Crystal & Method & Result \\
\hline
CaS(100) (Fm$\bar{3}$m)/PdF$_4$(010) (Fdd2) heterointerface, lattice match 3 & r2SCAN+rVV10 with HSE06 band edges & barrier height for holes going from CaS to PdF$_4$ 0.542 eV; barrier height for electrons going from PdF$_4$ to CaS 0.982 eV \\
AlInP$_2$(100) (P$\bar{4}$m2) [zincblende (110)]/Cu$_2$GeSe$_3$(010) (Cc) heterointerface & r2SCAN+rVV10 with HSE06 band edges & barrier height for holes going from AlInP$_2$ to Cu$_2$GeSe$_3$ -0.789 eV; barrier height for electrons going from Cu$_2$GeSe$_3$ to AlInP$_2$ 0.915 eV \\
R3c LiNbO3(11-20) on P3121 Te(10-10) & r2SCAN+rVV10 with HSE06 band edges & barrier height for holes going from LiNbO$_3$ to Te -3.74 eV; barrier height for electrons going from Te to LiNbO$_3$ 0.881 eV \\
Fm-3m CaF2(111) on R-3m YOF(01-12), fit 2 & r2SCAN+rVV10 with HSE06 band edges & barrier height for holes going from CaF$_2$ to YOF -2.42 eV; barrier height for electrons going from YOF to CaF$_2$ 0.415 eV \\